1. non-crystalline InGaZnO4, O atom (bonded to 2 In and 1 Ga; 2.86 Å from the defect) at an O vacancy holding one H (charge +1; as H on metal; the missing O was bonded to 2 Ga and 1 Zn; nearest metals Ga at 1.8 Å, Zn at 2.0 Å, Ga at 2.8 Å, In at 2.9 Å and In at 3.4 Å): LAK on r2SCAN geometries (remark: such values missed their lab check; a learned potential made the glass; includes a lasting rearrangement of the glass) ¹⁷O quadrupole coupling C_Q (eQV_zz/h) 4.85 MHz